Task: estimate the GGA-PBE result for PbSiC2 (space group P3m1, no. 156).
Answer: E_f 0.86 eV/atom

Task: estimate the GGA-PBEsol result for NaLiSe2 (space group P3m1) (P3m1 order with 25% unlike pairs).
Answer: E_f -0.81 eV/atom